DFT results

Formula; Symmetry; Case; Theory; Remark; Result
a shorted capacitor of wurtzite Ga0.67Sc0.33N (0001) between Al-ended RhAl(001) electrodes; -; 8 cation planes thick, ordered alloy with zigzag chains of the rarer cation, CsCl-type RhAl strained to fit the film, abrupt single-domain model; RPBE on r²SCAN+rVV10 geometries; the same calculation in HSE06 missed its lab check; "electron injection barrier at the electrode from which the polarization points away 0.57 eV; n-type SBH (polarization into the interface) 1.71 eV; Φ_p (P pointing away from the interface) 2.62 eV; E_F − E_V at the interface that the polarisation points towards 1.48 eV"
reaction Sc(Me-amd)3(g) + SiH4(g) → ScSi(s) + 3 C2H4(g) + 6 HCN(g) + 13/2 H2(g); -; Me-amd: N,N'-dimethylacetamidinate; ωB97M(2) with measured sublimation enthalpies and rev-vdW-DF2's formation energy of the solid; the same calculation in ωB97M-V missed its lab check; ΔH_rxn(298 K) 11.88 eV
hydroxylated bixbyite Y2O3(111), with 3.1 bridging OH per nm², after adsorbing 4.1 HCl per nm²; -; 1.94 nm² cell; r²SCAN+rVV10; a rebuilt layer, which a real surface needn't reach; "valence band maximum of the slab's upper half relative to vacuum -6.13 eV; local LUMO energy in the slab's upper half (vacuum level as zero) -1.90 eV"
monoclinic HfO2; -; defect pair of N incorporated on the O sublattice and the O vacancy, on the O site with 4 Hf neighbours at a mean 2.20 Å and the O site with 4 Hf neighbours at a mean 2.20 Å, net spin 1 μB at charge 0 and 0 μB at charge -1, in a metastable form at charge 0; HISS; "the host also self-traps holes; such values missed their lab check"; free-to-bound emission linewidth at 0 K (hole capture in charge state -1) 0.50 eV
cubic BeCu; Pm-3m; in shear on (112) along [-1-11], other stresses relaxed; r²SCAN; the structure may change to another form before the highest stress; frequency of the softest non-translational phonon mode in a small supercell under 28% shear strain (negative values denote imaginary modes) 0.89 THz
amorphous In-Ga-Zn-O (In:Ga:Zn = 3:2:1); -; O atom (neighbours In at 2.11 Å (which has 6 O), In at 2.16 Å (6 O), Zn at 2.27 Å (5 O), In at 2.32 Å (6 O)), defect-free, quenched sample 3, 1 eV broadening, energy scale calibrated to ZnO's measured peak; r²SCAN with a full core hole; "not checked against measurements; a learned potential made the glass"; "X-ray absorption cross-section σ at O K-edge peak 1 of 2 1.13 Mb; σ_peak (O K-edge, 2nd of 2 peaks) 0.78 Mb"
splitting of CH3NC(CH3)(O)NCH2* into co-products CH3NC(CH3)O* and CH2N* on the (0001) face of cobalt; -; -; harmonic transition-state theory on RPBE//rev-vdW-DF2; -; "log10 of the forward rate constant in s⁻¹ at 200 °C 11.3; log10 of the forward rate constant in s⁻¹ at 300 °C 11.7; log10 of the forward rate constant in s⁻¹ at 400 °C 12.0; log10(k_rev/s⁻¹) at 300 °C, per site at unit coverages -4.1"
gas-phase abstraction Rh(EtCp)(chd) + OH → Rh(cyclo[C(CH2CH2)CHCHCHCH])(chd) + H2O; -; chd: 1,3-cyclohexadiene; ωB97X-D3(BJ); -; "S(products) − S(reactants) at 298 K and 1 bar 12.9 J/(mol K); vibrational zero-point term in Δ_rH -6.3 kJ mol⁻¹"
amorphous In-Zn oxide (In:Zn = 1:1); -; "O atom (bonded to 1 In and 3 Zn; to 1 In and 2 Zn without the defect; 3.88 Å from the defect) at interstitial H (charge -1; as a hydroxyl; nearest metals Zn at 2.3 Å, In at 2.5 Å, Zn at 2.5 Å, Zn at 2.7 Å and In at 3.0 Å)"; r²SCAN; "such values missed their lab check; a learned potential made the glass; it may ionize in a larger cell; metals trap two of the electrons, and in HSE06 such forms are almost never as stable as charge +1; includes a lasting rearrangement of the glass"; "NQCC C_Q for ¹⁷O -3.70 MHz; electric-field-gradient (EFG) asymmetry η 0.85"
MgO; Fm-3m; F on O's site next to Ti on Mg's site, charge +1, spin 1, about C4v symmetry, nucleus: O with 5 Mg at 2.05 to 2.11 Å and 1 Ti at 2.16 Å, 2.16 Å from the atom with the most spin; DD-PBE0 on HSE06 geometries; -; "isotropic hyperfine parameter a for ¹⁷O 0.92 MHz; anisotropic part b of the ¹⁷O hyperfine interaction (A∥ = a_iso + 2b) 1.83 MHz; electric quadrupole interaction constant eQV_zz/h of O-17 -0.40 MHz; Voronoi atomic spin population ρ 0.057 electrons"
gas-phase reaction GeCl2I2 + HI → GeClI3 + HCl; -; -; transition-state theory with Eckart tunneling on ωB97M-V//ωB97X-D3(BJ); this method missed its lab check on rates; "log10 of the ratio of reaction rate to collision rate at 100 °C in the high-pressure limit -24.1; log10 of the ratio of reaction rate to collision rate at 200 °C in the high-pressure limit -19.9; log10 of the ratio of reaction rate to collision rate at 300 °C in the high-pressure limit -17.2; log10 of the ratio of reaction rate to collision rate at 400 °C in the high-pressure limit -15.2"
single Hf atom adsorbed at a close-packed step of Rh(100); -; -; PBEsol; -; energy change for attachment to the step from the lower terrace, relative to the terrace site -0.536 eV
decomposition of AlI3* to AlI2* + I* over Al/Rh-terminated RhAl(110) in the presence of preadsorbed atomic chlorine (5.9 atoms/nm²); -; 1.01 nm² cell; r²SCAN+rVV10//rev-vdW-DF2; "the same calculation in rev-vdW-DF2 missed its lab check on clean surfaces' barriers; an adsorbate has partly split; a ligand has nearly left the adsorbed molecule; the saddle has no imaginary mode on a rigid slab"; energy barrier for the surface reaction from the adsorbed initial state 0.54 eV
orthorhombic (Pca2_1) Hf0.5Zr0.5O2(001) ferroelectric capacitor with N-terminated TiN(111) electrodes at zero bias; -; 8 cation planes thick, ordered alloy, rock-salt TiN strained to fit the film, abrupt single-domain model, polarization counted from cubic fluorite, planes counted from the interface that the polarization points away from; r²SCAN+rVV10; "not checked against measurements; an electrode reconstructed"; "out-of-plane polar offset Δz(cation–anion) at cation plane 2 0.35 Å; out-of-plane polar offset Δz(cation–anion) at cation plane 3 0.36 Å; out-of-plane polar offset Δz(cation–anion) at cation plane 4 0.36 Å; out-of-plane polar offset Δz(cation–anion) at cation plane 5 0.36 Å; out-of-plane polar offset Δz(cation–anion) at cation plane 6 0.38 Å; out-of-plane polar offset Δz(cation–anion) at cation plane 7 0.39 Å"
unmodified NiAl (110) surface; -; ordered monolayer of the carboxylic acid C8H8O2 (R-COOH → RCOO* + ½ H2, R = benzyl); optB88-vdW on rev-vdW-DF2 geometries; "not checked against measurements; a small difference, which magnifies errors"; reaction energy per additional molecule as coverage goes from 3.46 to 4.33 nm⁻² (negative if favourable) -2.0 eV
polar o-HfO2 with 6.25% of the cations replaced by Sc and 1.56% of the O sites left vacant as compensation; -; (001) film at -2% biaxial strain, one quasi-random Hf30Sc2O63 cell, lowest unconstrained path found for polarization reversal in 32 formula units; HSE06 on r²SCAN+rVV10 geometries; "not checked against measurements; the path passes a structure below both polar states"; polarization switching barrier 30.8 meV per formula unit
splitting of adsorbed Al(N(CH3)2)2Cl into surface-bound Al(N(CH3)2)2 and one chlorine adatom on the aluminum-terminated (10-11) face of Ni2Al3; -; -; harmonic transition-state theory on r²SCAN+rVV10//rev-vdW-DF2; the same calculation in rev-vdW-DF2 missed its lab check on barriers; "log10 of the forward rate constant in s⁻¹ at 200 °C 2.9; log10 of the forward rate constant in s⁻¹ at 300 °C 5.0; log10 of the forward rate constant in s⁻¹ at 400 °C 6.4; log10(k_rev/s⁻¹) at 300 °C, per site at unit coverages 7.3; log10 of the reactive sticking coefficient at 300 °C 0.0"
monolayer of In2S2Se adopting the α-In2Se3 structure, layer sequence S–In–Se–In–S from top to bottom; -; in a form with sixfold metals and the middle anion off-centre, on the polar form's lattice; PBEsol; not checked against measurements; relative energy with respect to the polar structure -84.70 meV per 5-atom cell
4H-SiC; -; defect pair of S incorporated on the C sublattice and the Si vacancy, 4H polytype, charge +1, spin 3/2, on the hexagonal site of Si and the quasi-cubic site of C, about Cs symmetry, nucleus: C with 4 Si at 1.88 to 1.89 Å, 2.91 Å from the atom with the most spin, mean of 2 alike; r²SCAN on HSE06 geometries; "a state with opposed spins is lower; the ground state is unsure; in a test radical the isotropic part was over 25% off the all-electron value"; "¹³C isotropic hyperfine parameter a_iso 7.57 MHz; dipolar part of the ¹³C hyperfine interaction, (A∥ − A_iso)/2 1.91 MHz"
hydroxylated (001) face of monoclinic-phase ZrO2 bearing 7.5 bridging OH groups per square nanometer; -; "C atom (in C6H17HfN2O; bonded to 3 H and C; one of 2 alike) of the adsorbed product of the step O-Hf(NEtMe)3* + H2O → O-Hf(NEtMe)2(OH)* + HNEtMe (earlier: Hf(NEtMe)4 binds at O-H and loses NEtMe as HNEtMe), coverage 0.93 per nm²"; r²SCAN ΔSCF on r²SCAN+rVV10 geometries; "its lab check passed, but had no case like this; the product may have lower forms"; E_B(C 1s) (adsorbate-free surface E_vac = 0, calibrated to one experimental line) 289.46 eV
SnS2 monolayer on a polar CuGaP2Se6 monolayer; -; √3×√3 on 1×1 cells, rotated by 30°, the polar layer strained to fit, the polar layer's dipole away from SnS2, which lies on its side without the Cu; optB86b-vdW; not checked against measurements; "ΔE_v (SnS2 edge minus polar-layer edge) -0.905 eV; valence band maximum of SnS2 relative to the vacuum level below the polar layer -6.422 eV; CBO (SnS2 CBM minus polar-layer CBM) -0.109 eV; SnS2 CB edge vs. vacuum below the polar layer -4.861 eV"
diffusion of the pair of substitutional Ti and a vacancy on Al sites along the coincidence interface of Al3Sc(111) with Ta-terminated WC-type TaN(0001); -; matched at 1:4 surface cells, rotated by 0°, TaN strained by -1.6% and -1.6%; r²SCAN; "this method missed its lab check; an idealized interface; not relaxed in its magnetic state"; defect segregation energy with respect to bulk Al3Sc (negative = bound) 0.26 eV
2H-WSe2; P63/mmc; defect pair of Nb incorporated on the W sublattice and interstitial H, 2H polytype, at the measured lattice, charge 0, atom: Nb with 1 H at 1.98 Å, 6 Se at 2.55 to 2.59 Å and 2 W at 3.27 Å, part of the defect; HSE06 ΔSCF on r²SCAN geometries; such values missed their lab check, which had only other elements; ΔE_B(Nb 3d) relative to Nb_W (q = -1) 0.69 eV
diamond-cubic Ge; -; substitutional Hg atom, at the measured lattice, charge -1, spin 1/2, about Cs symmetry, nucleus: Ge with 4 Ge at 2.43 to 2.46 Å, 6.26 Å from the atom with the most spin; DD-PBE0 on HSE06 geometries; "probably depends on the cell's size; sensitive to the k-mesh; the isotropic part lacks core polarization"; "⁷³Ge isotropic HF parameter a -2.40 MHz; ⁷³Ge dipolar hyperfine constant T (A∥ = a_iso + 2T) -0.98 MHz"